First-principles data

We ran r2SCAN meta-GGA on CuSnAsSe (R3m) and found that its density of states within about 0.2 eV of the Fermi level is 0.074 states/eV per atom.
We ran rVV10 on Zr4S2Se5Te (P3m1) (remark: without LO-TO splitting) and found that its top optical phonon is 294 cm⁻¹.
We ran MACE-MPA-0 (machine-learned potential) on SrCaN4 (C2) (uniaxial strain ε = +1% along [010]) and found that its lowest optical phonon at the zone centre (negative if imaginary) is 61.82 cm⁻¹.
We ran r2SCAN meta-GGA on SrZn2P2 (I4/mmm) and found that its hole mass (harmonic mean over directions) is 0.331 m_e.
When Na2InYI6 (R3) is calculated with r2SCAN meta-GGA (remark: without LO-TO splitting), the top optical phonon is 162 cm⁻¹.
We ran DFT (PBEsol) on Rb3WO3F3 (R3) and found that its mean electron mass is 2.55 electron masses.
When NaCaLaBr6 (P3) (biaxially strained by -1.5% in the (11-20) plane) is calculated with r2SCAN meta-GGA, the lowest optical phonon at the zone centre (negative if imaginary) is 47.52 cm⁻¹, the mean electronic relative permittivity is 3.846 and the long-wavelength refractive index (mean over directions) is 1.961.
We ran SCAN+rVV10 on Ag2CdGeS2Te2 (Fmm2) and found that its density of states within about 0.2 eV of the Fermi level is 0.059 states/eV per atom.
We ran DFT (PBEsol) on Ba2BN2Cl (R-3m) and found that its energy of formation is -1.5 eV per atom.
When Li2Cu3Ni3 (Fmmm) is calculated with HSE06 hybrid DFT, the volume is 11 Å³ per atom.
We ran HSE06 hybrid DFT on Mg2CdZnTe4 (R3m) and found that its density is 4.641 g/cm³, its mean distance to the nearest neighbour is 2.753 Å, its lattice constant a is 4.529 Å, its lattice constant c is 44.53 Å and its mean distance from the Te site to its 4 nearest neighbours is 2.777 Å.
When SnSc2Te4 (R-3m) is calculated with MGGAC, the hole mass (harmonic mean over directions) is 0.526 m_e.
We ran HSE06 hybrid DFT on NaBrF2 (P63/mmc) and found that its calculated band gap is 3.3 eV.
We ran PET-MAD-S 1.6 (machine-learned potential) on GaAl3BAs5 (R3m) (biaxially strained by -1.5% in the (0001) plane) (remark: without LO-TO splitting) and found that its top optical phonon is 619 cm⁻¹.
When LaZrPb (P4/nmm) is calculated with GAM, the calculated band gap is 0.0 eV.
We ran SG4 on Cd2Zn4S3Te3 (P3m1) (remark: without LO-TO splitting) and found that its top optical phonon is 321 cm⁻¹.